CaMgAg4Al2 (R-3m); r2SCAN meta-GGA; Drude plasma frequency 6.48 eV; root-mean-square Fermi velocity 9.67 ×10⁵ m/s; interconnect figure of merit ρλ 11.9 ×10⁻¹⁶ Ω m²; lowest Drude plasma frequency 5.60 eV; largest principal plasma frequency 6.87 eV; ρλ along the most favorable axis 10.6 ×10⁻¹⁶ Ω m²